First-principles data

F6Mo (Pnma, No. 62) / r2SCAN with spin–orbit coupling / r2SCAN-calculated gap including spin-orbit effects: 4.48 eV
FeSiSm (P4/nmm, No. 129) / r2SCAN / maximum sphere-projected spin moment m_s without 4f moments: 2.41 μ_B